{"compound": "MFM capacitor at V = 0 (film: Pca21 Hf0.5Zr0.5O2 (111), both electrodes: Ru (0001))", "system": "6 cation planes thick, ordered alloy, hcp Ru strained to fit the film, abrupt single-domain model, polarization counted from cubic fluorite, with Sn in place of all the outermost cations at its top interface, polarized toward the top interface, at the interface that the polarization points away from", "method": "r2SCAN+rVV10", "remark": "not checked against measurements", "distance from the film's outermost cations to the electrode's first plane [Å]": 2.89, "buckling of the electrode's first plane [Å]": 0.15, "Bader charge of the nearer half of the electrode [e/nm²]": 1.37, "mean Bader charge of the film's outermost O [e]": -1.24, "greatest height of the film's O beyond its outermost cations [Å]": 0.98}
{"compound": "reaction Al(C2H5)3* → Al(C2H5)2* + C2H5* on Al-terminated γ-TiAl(110) precovered with 3.7 N(CH3)2 per nm²", "system": "supercell area of 1.37 nm²", "method": "rev-vdW-DF2", "remark": "the barrier may be far too high, as the path may not begin at the reactant's lowest pose; the layer rearranges into a higher form than its reference, and a lower one may exist; getting through the layer probably has a higher barrier", "Al-C distance in the transition state (breaking bond) [Å]": 2.79, "magnitude of the transition state's imaginary frequency (rigid slab) [cm-1]": 100, "net Bader charge on the adsorbate in the transition state [e]": -0.76, "zero-point correction to the forward barrier [eV]": 0.00}
{"compound": "single Si adatom on the mixed Si–W-terminated C11b WSi2(110) surface", "system": "unreconstructed surface", "method": "DFT-r2SCAN", "remark": "not checked against measurements; this ideal face wouldn't be stable in equilibrium", "Vineyard attempt frequency (across [-110]) [THz]": 15, "magnitude of the saddle's imaginary frequency (across [-110]) [THz]": 3.9}
{"compound": "Ge(100)-(2×1):I with one I on each dimer atom", "system": "etch step (*Ge)2(*GeI)GeI + HF(g) → (*Ge)2(*GeI)GeF + HI(g) (HF replacing I), 1.28 nm² supercell", "method": "RPBE//r2SCAN+rVV10", "remark": "not checked against measurements", "adsorption energy before reaction (negative if bound) [eV]": 0.00, "reaction energy (from the separated reactants to the separated products) [eV]": 0.00, "reaction energy (from the separated reactants to the adsorbed products, before desorption) [eV]": 0.02, "desorption energy of the gaseous product [eV]": -0.02}
{"compound": "clean monoclinic HfO2(-111) surface", "system": "surface Hf atom (bonded to 6 O, and to O of the adsorbate; 1.3 Å below the adsorbate-free surface's top heavy atom) beside intact adsorbed AlMe2(OiPr), 0.76 nm⁻² coverage", "method": "r2SCAN ΔSCF on r2SCAN+rVV10 geometries", "remark": "its lab check passed, but had no case like this; less sure for a transition metal in a compound", "core-level Hf 4f7/2 binding-energy shift (relative to the substrate's own line) [eV]": 0.06, "initial-state part of the Hf 4f7/2 shift (relative to the substrate's own line) [eV]": 0.00, "final-state (screening) part of the Hf 4f7/2 shift (relative to the substrate's own line) [eV]": 0.06}
{"compound": "diamond cubic silicon", "space_group": "Fd-3m", "system": "nearest-neighbor Se_Si–Se_Si pair, lowest-energy structure taken separately for each charge", "method": "DFT-HSE06", "relaxation volume (charge +1, Fermi level at the valence band top) [Å³]": 10.3, "relaxation volume (charge +1, Fermi level at the conduction band bottom) [Å³]": 7.4, "slope of the formation energy with tensile biaxial strain in the (001) plane (charge +1, Fermi level at the valence band top) [meV/%]": -79, "slope of the formation energy with tensile strain under uniaxial stress along [110] (charge +1, Fermi level at the valence band top, minimum over orientations) [meV/%]": -74, "slope of the formation energy with tensile strain under uniaxial stress along [110] (charge +1, Fermi level at the valence band top, maximum over orientations) [meV/%]": 0}
{"compound": "short-circuited Ru(0001)/wurtzite Al0.67Sc0.33N(0001)/Ru(0001) capacitor", "system": "8 cation planes thick, ordered alloy with zigzag chains of the rarer cation, hcp Ru strained to fit the film, abrupt single-domain model, polarized from bottom to top, with one N moved from the film's outermost layer into the electrode at the top interface, one per 83 Å², neutral cell, planes counted from the interface that the polarization points away from", "method": "r2SCAN+rVV10", "remark": "not checked against measurements", "out-of-plane polar cation-anion offset in cation plane 1 [Å]": 0.49, "out-of-plane polar cation-anion offset in cation plane 2 [Å]": 0.50, "out-of-plane polar cation-anion offset in cation plane 3 [Å]": 0.50, "out-of-plane polar cation-anion offset in cation plane 4 [Å]": 0.50, "out-of-plane polar cation-anion offset in cation plane 5 [Å]": 0.51, "out-of-plane polar cation-anion offset in cation plane 6 [Å]": 0.50}
{"compound": "α-cristobalite SiO2(101) surface with 4.9 Si-CH3 groups per nm²", "system": "etch step (*O)3Si(CH3) + HF(g) + NH3(g) → (*O)3SiF + CH4(g) + NH3(g) (HF replacing CH3, with NH3 as the proton's relay), cell area 1.63 nm²", "method": "r2SCAN+rVV10", "lower bound on the transition state's imaginary frequency [cm-1]": 814}
{"compound": "2H-aluminum nitride", "system": "nearest-neighbor V_N–Ga_Al pair, total spin moment of 0 μB in the +3 charge state and 1 μB in the +2 charge state", "method": "DFT-HSE06", "remark": "such barriers missed their lab check, and real ones can be far lower", "classical capture barrier from the configuration-coordinate curves (hole capture at charge +2) [eV]": 0.02, "Marcus capture barrier (hole capture at charge +2) [eV]": 0.02}
{"compound": "amorphous 1:2:1 indium-gallium-zinc oxide", "system": "O atom (bonded to 3 Ga at 1.83 to 1.99 Å), defect-free quenched configuration #6", "method": "DFT-r2SCAN", "remark": "such values missed their lab check; a learned potential made the glass", "quadrupole coupling C_Q of ¹⁷O [MHz]": 5.73, "field-gradient asymmetry η": 0.31}
{"compound": "Au (gold)", "space_group": "Fm-3m", "system": "dissolved Na", "method": "optB86b-vdW on r2SCAN geometries", "remark": "the same calculation in r2SCAN missed its lab check on differences between solutes", "equilibrium activation energy of diffusion by vacancies, from its most stable site [eV]": 1.12}
{"compound": "aqueous etching reaction in which HF acts with HCl to split the Si–N bond of SiH(OH)2-NHSiH3 (a model cluster for Si3N4)", "system": "extra explicit H2O: 3, etchant: 1 mol/L, preassociated, mechanism: associative", "method": "DLPNO-CCSD(T)/CBS//B3LYP-D4 plus ωB97M-V/SMD solvation", "remark": "this method missed its lab check; the change with temperature is unreliable; ωB97M-V's Si-N barriers are far below those from measured etch rates", "log10 of the Eyring rate per bond in s⁻¹ (80 °C, 1 mol/L of preassociated etchant)": 7.7}
{"compound": "an O vacancy holding one H in amorphous In-Sn oxide (In:Sn = 5:1)", "system": "mean over sites", "method": "HSE06 (relaxed in HSE06)", "remark": "a learned potential made the glass; not checked against measurements; the RPA puts such levels lower in energy; some of its traps are shallow in r2SCAN, and may ionise in a larger cell; leaves out sites that trap nothing; at some sites another trap is over 1 eV lower", "transition level below conduction band (+1/-1) [eV]": -1.19, "transition level below conduction band (+1/-1, after any downhill hop at each charge) [eV]": -1.40}
{"compound": "amorphous 1:4:1 indium-gallium-zinc oxide", "system": "O atom (bonded to 3 Ga; 3.63 Å from the defect) at an O vacancy holding one H (charge +1; as H on metal; the missing O was bonded to 2 Ga; nearest metals Ga at 1.8 Å, Ga at 2.4 Å, Zn at 2.7 Å, Ga at 2.9 Å and Zn at 3.0 Å)", "method": "HSE06 on r2SCAN geometries", "remark": "such values missed their lab check; a learned potential made the glass", "quadrupole coupling C_Q of ¹⁷O [MHz]": 3.68}
{"compound": "amorphous 1:1:2 indium-gallium-zinc oxide", "system": "In atom (bonded to 5 O; 3.31 Å from the defect) at an O vacancy (charge +2; the missing O was bonded to 4 In; nearest metals In at 2.3 Å, In at 2.4 Å, In at 2.4 Å, Zn at 2.8 Å and In at 3.3 Å)", "method": "DFT-r2SCAN", "remark": "such values missed their lab check, which had only other elements; a learned potential made the glass; includes a lasting rearrangement of the glass", "quadrupole coupling C_Q of ¹¹⁵In [MHz]": -166, "field-gradient asymmetry η": 0.53}
{"compound": "GaN(10-10), with one OH on each top Ga and one H on each top N, after replacing 4.1 OH per nm² by Cl", "system": "0.99 nm² cell", "method": "HSE06//r2SCAN+rVV10", "shift of the vacuum level from the unmodified surface (against the potential deep in the slab) [eV]": 0.94}
{"compound": "amorphous indium zinc oxide with an atomic In:Zn ratio of 2:1", "system": "Zn atom (bonded to 4 O; 3.89 Å from the defect) at interstitial H (charge -1; as H on metal; nearest metals In at 1.8 Å, In at 1.8 Å, In at 3.2 Å, In at 3.5 Å and In at 3.6 Å)", "method": "LAK on r2SCAN geometries", "remark": "such values missed their lab check; a learned potential made the glass; usually not the lowest form at this charge; includes a lasting rearrangement of the glass", "quadrupole coupling C_Q of ⁶⁷Zn [MHz]": -24.4}
{"compound": "Ca and Zr co-doped wurtzite GaN (16.7% and 16.7% of cation sites, respectively)", "system": "(0001) film, εxx = εyy = +2%, single SQS cell (Ga32Ca8Zr8N48), single ferroelectric domain", "method": "DFT-PBEsol", "remark": "not checked against measurements", "piezoelectric constant e33 [C/m²]": 1.99, "piezoelectric constant e31 [C/m²]": -0.39, "piezoelectric constant e15 [C/m²]": -0.17, "piezoelectric constant e31,f of a clamped film [C/m²]": -1.52}
{"compound": "gas-phase ligand exchange between Sc(C2H5)Cl2 and Zn(C2H5)2 to form Sc(C2H5)2Cl and Zn(C2H5)Cl", "method": "PBE0-D3(BJ)//ωB97X-D3(BJ)", "remark": "not checked against measurements", "reaction enthalpy at 298 K [kJ/mol]": 60.8}
{"compound": "gas-phase dissociative electron attachment e⁻ + MnCp(NH2) → Mn(NH2) + Cp⁻", "method": "CCSD(T)//ωB97X-D3(BJ)", "remark": "not checked against measurements; a ground state's spin is unsure", "thermochemical threshold energy at 0 K [eV]": 1.71}
{"compound": "amorphous 3:2:1 indium-gallium-zinc oxide", "system": "Ga atom (bonded to 5 O; 3.37 Å from the defect) at interstitial H (charge -1; as H on metal; nearest metals In at 1.8 Å, In at 2.2 Å, Zn at 2.8 Å, In at 3.2 Å and Ga at 3.4 Å)", "method": "DFT-r2SCAN", "remark": "not checked against measurements; a learned potential made the glass; usually not the lowest form at this charge; without the cell's charged background, about 0.2 eV higher per unit of positive charge; with the core hole its sign may differ", "initial-state Ga 1s binding-energy shift (relative to its element's mean in the defect-free film) [eV]": 0.01, "initial-state Ga 1s binding-energy shift (relative to the same atom without the defect) [eV]": -0.12}
{"compound": "θ-aluminium oxide", "system": "nearest-neighbor N_O–N_O pair, charge -1, spin 1/2, on the O site with 3 Al at a mean 1.79 Å and the O site with 3 Al at a mean 1.79 Å, about C2h symmetry, nucleus: O with 3 Al at 1.75 to 1.90 Å, 2.81 Å from the atom with the most spin, mean of 4 alike", "method": "DFT-HSE06", "remark": "this charge is never the stable one", "isotropic ¹⁷O hyperfine coupling a [MHz]": -1.22, "axial ¹⁷O hyperfine coupling b (A∥ = a + 2b) [MHz]": -1.01, "quadrupole coupling eQVzz/h of ¹⁷O [MHz]": 2.96, "field-gradient asymmetry η": 0.17, "net spin on the atom (in its Voronoi cell) [electrons]": 0.005, "net p spin on the atom (in its PAW sphere) [electrons]": 0.004}
{"compound": "reaction TiCp2(NH)* → TiCp2* + NH* on N/Ti-terminated TiN(100)", "method": "rev-vdW-DF2", "Ti-N distance in the transition state (breaking bond) [Å]": 4.16, "magnitude of the transition state's imaginary frequency (rigid slab) [cm-1]": 31, "net Bader charge on the adsorbate in the transition state [e]": -0.79, "zero-point correction to the forward barrier [eV]": -0.06}
{"compound": "first transition state in the aqueous cleavage of the Si-Ge bond of Si(OH)2-Ge on an edge of a ten-atom cage cut from silicon and capped with H, as on a (100) face, with Si elsewhere (a cluster model of SiGe) by F⁻", "system": "3 further explicit waters, etchant at 1 mol/L, associative path; at this point: Si-F forms", "method": "B3LYP-D4/C-PCM", "Si-Ge distance (bond to the leaving group) [Å]": 2.440, "magnitude of the imaginary frequency [cm-1]": 147, "Si-F distance (forming bond) [Å]": 2.267, "angle between the forming bond and the bond to the leaving group [degrees]": 174}